First-principles data

SnGe₃Se₂Te₂ in R3m, No. 160 was studied in N12 (remark: doubtful: it includes the strain energy of another functional's geometry), where its formation energy equals -0.2 eV per atom.

SOI₂ in P2₁/m, No. 11 was studied in rVV10, where its formation energy equals -0.6 eV per atom.

Within PET-OMat-S+D3(BJ) (machine-learned potential), AgCa₂GaSe₄ in I-42m, No. 121 is found to have a formation energy of -1.0 eV per atom.

Within GGA-PBEsol, HfNbAg in P4/nmm, No. 129 is found to have a formation energy of -0.1 eV per atom.

Bi₂SbAsSe₂Te₄ in Pm, No. 6 was studied in optB86b-vdW, where its formation energy equals -0.2 eV per atom.

Within DFT-LDA, Ca₂AuP in R3m, No. 160 (remark: doubtful: it includes the strain energy of another functional's geometry) is found to have a formation energy of -0.8 eV per atom.

Within r2SCAN meta-GGA, Li₂CaOS in P4/mmm, No. 123 is found to have a formation energy of -2.1 eV per atom.

CaZrO₃ in Cmcm, No. 63 was studied in HSE06 hybrid DFT, where its formation energy equals -3.4 eV per atom. Measurements on CaZrO3 (Pnma) find a formation enthalpy of -1765.2 kJ/mol (298 K).